formula & space group & theory & mean density of states in a window of roughly ±0.4 eV centred on E$_F$ [states/eV per atom] & modulus of rigidity (Hill average) [GPa] & polycrystalline Young's modulus (Hill) [GPa] & Voigt-Reuss-Hill Poisson ratio ν$_{VRH}$ \\
\hline
WReSSe$_3$ & Pmn2$_1$ & rVV10 & 0.475 & 29.45 & 74.37 & 0.263 \\